{"formula": "MnBeZn2O4", "sg": "I-42m", "case": "-2.4% uniaxial strain along [110]", "xc": "PET-OMat-S (machine-learned potential)", "lowest optical phonon at the zone centre (negative if imaginary) [cm⁻¹]": 140.4}
{"formula": "CdF4Rb2", "sg": "I4/mmm, No. 139", "case": "-0.8% (001) biaxial strain", "xc": "vdW-DF3-opt1", "calculated band gap [eV]": 3.64}